Compound & System & Functional & Remark & E$_B$(Ir 4f7/2) (E$_F$ = 0, calibrated to one experimental line) [eV] & Ir 4f7/2 binding energy shift relative to the substrate peak [eV] & Initial-state Ir 4f7/2 chemical shift referenced to the substrate signal [eV] & ΔBE_final(Ir 4f7/2) vs. substrate peak [eV] \\
\hline
pristine Ir(111) & surface Ir atom (bonded to 9 Ir, and to Mg of the adsorbate; level with the adsorbate-free surface's top heavy atom; one of 2 alike) beside intact adsorbed MgCp2, adsorbed at a surface density of 0.98 × 10¹⁴ per cm² & r2SCAN ΔSCF on r2SCAN+rVV10 geometries & its lab check passed, but had no case like this; partly dissociated, with a bond stretched by over 18% & 60.26 & -0.55 & -0.59 & 0.04 \\